Simulation summary

Compound & Space group & System & Functional & Result \\
\hline
SnSi$_{3}$O$_{8}$ & Pmm2, No. 25 & +2% [001] uniaxial strain, lateral dimensions fixed & rigid-ion Morse (force field) & strain energy per atom 3.518 meV/atom; uniaxial stress σ (positive in tension) 4.991 GPa \\
BN (boron nitride) & Fmm2, No. 42 & -3% uniaxial deformation along [001] & rev-vdW-DF2 & strain energy per atom 22.07 meV/atom; uniaxial stress σ (positive in tension) -26.47 GPa \\
Ta$_{2}$NbVO$_{10}$ & Pm, No. 6 & -1% biaxial strain parallel to (100) & PET-OMat-S (machine-learned potential) & strain energy per atom 3.502 meV/atom; mean in-plane stress (negative in compression) -3.987 GPa \\
Ti$_{2}$W$_{5}$ & Fmmm, No. 69 & +1% uniaxial deformation along [100] & EAM (force field) & strain energy per atom 1.441 meV/atom; uniaxial stress σ (positive in tension) 2.817 GPa \\
Mo4S6TeSe & - & sheet, +3% biaxial strain in its plane & Stillinger-Weber (force field) & strain energy per atom 18.61 meV/atom; mean in-plane 2D stress (positive = tensile) 3.104 N/m \\
ZrBr$_{3}$ (zirconium tribromide) & P6$_{3}$/mcm, No. 193 & +2.4% biaxial strain parallel to (11$\bar{2}$0) & optB88-vdW & strain energy per atom 6.011 meV/atom; mean in-plane stress (negative in compression) 1.174 GPa \\
beta-quartz silica & - & -1% biaxial strain parallel to (0001) & DFT (PBEsol) & strain energy per atom 1.360 meV/atom; mean in-plane stress (negative in compression) -1.399 GPa \\
C54 TiSi2 & Fddd & +0.5% biaxial strain in the (001) plane & SevenNet-l3i5 (machine-learned potential) & strain energy per atom 0.603 meV/atom; mean in-plane stress (negative in compression) 1.359 GPa \\
hexagonal palladium silicide & - & -2% biaxial strain parallel to (0001) & MACE-MPA-0 (machine-learned potential) & strain energy per atom 5.446 meV/atom; mean in-plane stress (negative in compression) -3.131 GPa \\
InGa$_{2}$As$_{2}$Sb & Imm2, No. 44 & -2% biaxial strain parallel to (001) & DFT (r2SCAN) & strain energy per atom 6.583 meV/atom; mean in-plane stress (negative in compression) -2.038 GPa \\
D019 trititanium aluminide & - & -0.75% biaxial strain parallel to (0001) & EAM (force field) & strain energy per atom 1.477 meV/atom; mean in-plane stress (negative in compression) -1.879 GPa \\
HfSe$_{2}$ (hafnium diselenide) & - & 2D sheet, ε$_{biax}$ = -1% in plane & DFT (PBEsol) & strain energy per atom 2.649 meV/atom; mean in-plane 2D stress (positive = tensile) -1.143 N/m \\
B1 zinc oxide & - & -2% biaxial strain parallel to (111) & DFT-LDA & strain energy per atom 8.398 meV/atom; mean in-plane stress (negative in compression) -7.119 GPa \\
HfGeSi$_{2}$O$_{8}$ & I$\bar{4}$m2, No. 119 & -1% biaxial strain parallel to (001) & MACE-MPA-0 (machine-learned potential) & strain energy per atom 2.490 meV/atom; mean in-plane stress (negative in compression) -3.988 GPa \\
WSSe & Cm, No. 8 & -1.6% biaxial strain parallel to (100) & GFN1-xTB (tight binding) & strain energy per atom 6.452 meV/atom; mean in-plane stress (negative in compression) -3.719 GPa \\
TlBiS$_{2}$ (thallium bismuth sulfide) & R$\bar{3}$m, No. 166 & +1.5% biaxial strain parallel to (0001) & DFT (PBE) & strain energy per atom 2.735 meV/atom; mean in-plane stress (negative in compression) 1.057 GPa \\